Se vacancy near the interface of amorphous HfO2 on monolayer WSe2, at a depth of 1.6 Å in single-layer WSe2 from interface 1 by r²SCAN+rVV10 (remark: one site in one model; shallow levels aren't counted) -> stable charge state with the Fermi level at the VBM of monolayer WSe2 0.00 e, net charge of the most stable defect state when the Fermi level is aligned with the CBM of the WSe2 monolayer -1 e